Calculated properties

Calculations on HfRh3Al2 [P4/mmm, No. 123] with r²SCAN yield a states at the Fermi level per eV per atom of its element (Hf 5d) of 0.63, a states at the Fermi level per eV per atom of its element (Rh 4d) of 0.28 and a states at the Fermi level per eV per atom of its element (Al 3p) of 0.14.
Calculations on CrOBr (chromium oxide bromide) [Pmmn, No. 59] with r²SCAN+U+rVV10 yield a gap slope with pressure of -20.4 meV/GPa, a calculated gap slope with log volume of 0.69 eV, a calculated least direct gap slope with log volume of 0.06 eV, a log moment slope with log volume of 0.06 and a hydrostatic bulk modulus of 33.7 GPa.